Simulation summary

Si(001)-2×1 surface without adsorbates, band of the scissor of SiH2 bonded to two Ge (one mode per cell) at the reacting site after the step SiH2(g) → SiH2* (at neighbouring atoms of two dimers in one row (bare Ge and bare Ge)), 2.4 nm² cell by r²SCAN+rVV10 (remark: not checked against measurements; this method's intensities are noisy on Si and Ge, and weak ones by twofold or more; the product may have lower forms) → out-of-plane IR intensity per cell 49 km/mol